First-principles data

(CH3)(SiH3)PH bound to a mixed Si–Ge dimer on the silicon (100) surface at an applied strain of +2% by PySCF (PBE-D3) -> binding energy for nondissociative adsorption 1.51 eV, hydrogen transfer barrier 0.493 eV, binding energy of the dissociated state 2.35 eV, energy gain from molecular to dissociative adsorption 0.841 eV